## NiPt$_2$Ge$_4$ (#166), neutral Pt vacancy, supercell size: 28 atoms
r2SCAN results
mean radial shift ⟨Δr⟩ of the defect's first neighbours (negative if inward): -0.109 Å
largest host-atom relaxation distance: 0.245 Å

## SnZnNi$_6$ (#187), neutral Zn on the Ni site (site 1 of 2), supercell size: 24 atoms
r2SCAN results
mean radial shift ⟨Δr⟩ of the defect's first neighbours (negative if inward): 0.020 Å
largest host-atom relaxation distance: 0.068 Å

## Pd7Cu2 (P-31m), neutral Cu vacancy, 27-atom cell
r2SCAN results
mean radial shift ⟨Δr⟩ of the defect's first neighbours (negative if inward): -0.011 Å
largest host-atom relaxation distance: 0.024 Å

## BeZnSeTe (Pmm2), neutral Be-on-Te antisite, 32-atom cell
HSE06 results
mean radial shift ⟨Δr⟩ of the defect's first neighbours (negative if inward): -0.220 Å
largest host-atom relaxation distance: 0.640 Å

## Al$_4$Cr$_2$Zr (#139), neutral Cr on the Al site, supercell size: 28 atoms
r2SCAN results
mean radial shift ⟨Δr⟩ of the defect's first neighbours (negative if inward): -0.061 Å
largest host-atom relaxation distance: 0.121 Å

## ordered Hf$_{0.5}$Zr$_{1.5}$N (#65), neutral N vacancy (site 1 of 3), supercell size: 24 atoms
r2SCAN results
mean radial shift ⟨Δr⟩ of the defect's first neighbours (negative if inward): 0.052 Å
largest host-atom relaxation distance: 0.090 Å

## ordered HfTa$_{0.25}$Nb$_{0.75}$N$_2$ (#6), neutral Ta on the Nb site (site 3 of 3), supercell size: 32 atoms
r2SCAN results
mean radial shift ⟨Δr⟩ of the defect's first neighbours (negative if inward): -0.019 Å
largest host-atom relaxation distance: 0.021 Å

## Ca$_3$Sr$_2$Ba$_2$ (#166), neutral Sr on the Ca site (next to 2 Ba and 6 Sr), supercell size: 28 atoms
r2SCAN results
mean radial shift ⟨Δr⟩ of the defect's first neighbours (negative if inward): 0.060 Å
largest host-atom relaxation distance: 0.063 Å

## VAgF$_6$ (#12), neutral vanadium vacancy, supercell size: 32 atoms
PBEsol results
mean radial shift ⟨Δr⟩ of the defect's first neighbours (negative if inward): 0.543 Å
largest host-atom relaxation distance: 0.637 Å

## Ni9Ge2As (P4/mmm), neutral Ge-on-Ni antisite (site 4 of 4), 48-atom cell
r2SCAN results
mean radial shift ⟨Δr⟩ of the defect's first neighbours (negative if inward): 0.028 Å
largest host-atom relaxation distance: 0.194 Å

## Al$_3$Cu$_2$Ru (#123), neutral Ru vacancy, supercell size: 24 atoms
r2SCAN results
mean radial shift ⟨Δr⟩ of the defect's first neighbours (negative if inward): -0.043 Å
largest host-atom relaxation distance: 0.054 Å

## CrMgO$_4$ (#12), neutral Mg vacancy (site 2 of 2), supercell size: 24 atoms
HSE06 results
mean radial shift ⟨Δr⟩ of the defect's first neighbours (negative if inward): 0.067 Å
largest host-atom relaxation distance: 0.290 Å

## Au$_2$ThK$_2$Te$_4$ (#12), neutral Th vacancy, supercell size: 36 atoms
PBEsol results
mean radial shift ⟨Δr⟩ of the defect's first neighbours (negative if inward): -0.071 Å
largest host-atom relaxation distance: 0.329 Å

## GaPt$_6$Ta (#123), neutral Pt vacancy (next to 4 Ga and 8 Pt), supercell size: 32 atoms
r2SCAN results
mean radial shift ⟨Δr⟩ of the defect's first neighbours (negative if inward): -0.054 Å
largest host-atom relaxation distance: 0.110 Å

## Ni$_5$Pt$_7$ (#10), neutral Pt vacancy (next to 7 Ni and 5 Pt), supercell size: 24 atoms
r2SCAN results
mean radial shift ⟨Δr⟩ of the defect's first neighbours (negative if inward): -0.044 Å
largest host-atom relaxation distance: 0.165 Å

## Ag$_3$Pt$_{13}$ (#38), neutral Ag vacancy (next to 2 Ag and 10 Pt), supercell size: 32 atoms
r2SCAN results
mean radial shift ⟨Δr⟩ of the defect's first neighbours (negative if inward): -0.065 Å
largest host-atom relaxation distance: 0.147 Å

## ZnSc$_4$S$_2$ (#63), neutral Zn vacancy, supercell size: 28 atoms
r2SCAN results
mean radial shift ⟨Δr⟩ of the defect's first neighbours (negative if inward): -0.123 Å
largest host-atom relaxation distance: 0.295 Å

## CrNaSe$_2$ (#164), neutral Se vacancy, supercell size: 36 atoms
r2SCAN results
mean radial shift ⟨Δr⟩ of the defect's first neighbours (negative if inward): 0.117 Å
largest host-atom relaxation distance: 0.124 Å

## ordered Rb$_{0.5}$K$_{0.5}$MgH$_3$ (#123), neutral H vacancy (site 2 of 3), supercell size: 40 atoms
r2SCAN results
mean radial shift ⟨Δr⟩ of the defect's first neighbours (negative if inward): 0.020 Å
largest host-atom relaxation distance: 0.030 Å

## ScAg2Zn (P4mm), neutral Sc vacancy, 32-atom cell
r2SCAN results
mean radial shift ⟨Δr⟩ of the defect's first neighbours (negative if inward): -0.050 Å
largest host-atom relaxation distance: 0.165 Å

## ordered BeHg$_{0.5}$Zn$_{0.5}$S$_2$ (#8), neutral Zn on the Be site (site 1 of 2), supercell size: 32 atoms
HSE06 results
mean radial shift ⟨Δr⟩ of the defect's first neighbours (negative if inward): 0.178 Å
largest host-atom relaxation distance: 0.181 Å

## GaAl3PAs3 (Amm2), neutral As-on-P antisite, 64-atom cell
r2SCAN results
mean radial shift ⟨Δr⟩ of the defect's first neighbours (negative if inward): 0.062 Å
largest host-atom relaxation distance: 0.065 Å

## ordered Sc$_2$As$_{0.5}$Sb$_{0.5}$Bi (#10), neutral Sc vacancy (next to 2 As, 3 Bi and 1 Sb), supercell size: 32 atoms
r2SCAN results
mean radial shift ⟨Δr⟩ of the defect's first neighbours (negative if inward): -0.013 Å
largest host-atom relaxation distance: 0.154 Å

## InSn3Se4 (P4/mmm), neutral Se vacancy (next to 4 In and 2 Sn), 32-atom cell
r2SCAN results
mean radial shift ⟨Δr⟩ of the defect's first neighbours (negative if inward): -0.205 Å
largest host-atom relaxation distance: 1.083 Å